formula	symmetry	system	functional	mass per unit volume [g/cm3]	cohesion energy [eV/atom]
monoclinic LiMg₇HgAu₃Al₄O₁₆	#10	no spin	r2SCAN+rVV10	6.80	5.24